NiPO3 (C2/m), 2D slab, 2-layer stack by rev-vdW-DF2 (remark: not the ground state) → cleaving energy 0.37 J m⁻²
(100)-oriented Ni2CaP2 surface (I4/mmm), 5.8 Å thin film by DFT (PBE) → density of states N(E) averaged over approximately EF ± 0.2 eV 0.469 states/eV per atom